Simulation summary

compound; space group; case; theory; result
orthorhombic IrHfGe(210) slab; Pnma, #62; -; r2SCAN; E_vac − E_F 4.45 eV
Cu8Ga7SbO16; C2/m; -; PBEsol; average volume per atom 11.4 Å^3/atom
Sr3GaN3; P63/m; (0001) surface; r2SCAN; ionization potential (IP) 3.54 eV
cubic SnRh7; Fm-3m, #225; -; r2SCAN; formation energy of the most stable exchange antisite pair 0.39 eV